r2SCAN meta-GGA run on PdCuAuSn (space group Pmm2), -3.6% biaxial strain in the (100) plane, other dimensions held finished: density of states within about 0.2 eV of the Fermi energy = 0.311 states/eV per atom, strain energy = 44.35 meV/atom, avg. in-plane stress (+ = tension) = -13.04 GPa
DFT (PBE) run on AuZn (space group Pm-3m, No. 221), on the lattice of AuCd finished: density of states within about 0.2 eV of the Fermi energy = 0.274 states/eV per atom, average v_F = 14.34 10⁵ m/s
r2SCAN meta-GGA run on CuSn3O4 (space group Pmm2, No. 25), at 4.5 GPa finished: density of states within about 0.2 eV of the Fermi energy = 0.258 states/eV per atom, largest local spin magnetic moment μ_spin = 0.000 Bohr magnetons
DFT-LDA run on VNbCO (space group R3m, No. 160) finished: density of states within about 0.2 eV of the Fermi energy = 0.419 states/eV per atom, average v_F = 4.718 10⁵ m/s
r2SCAN meta-GGA run on TiWO5 (space group Amm2, No. 38), +2.4% biaxial strain in the (001) plane (remark: doubtful) finished: density of states within about 0.2 eV of the Fermi energy = 0.053 states/eV per atom, strain energy = 23.61 meV/atom
rSCAN run on ReMoS6 (space group P4/mmm, No. 123), at 4 GPa (remark: doubtful) finished: density of states within about 0.2 eV of the Fermi energy = 0.744 states/eV per atom
DFT (PBE) run on Sn6O (space group P-31m, No. 162), at 8 GPa finished: density of states within about 0.2 eV of the Fermi energy = 0.543 states/eV per atom
DFT (PBE) run on TiAlN2 (space group P3m1, No. 156) finished: density of states within about 0.2 eV of the Fermi energy = 0.214 states/eV per atom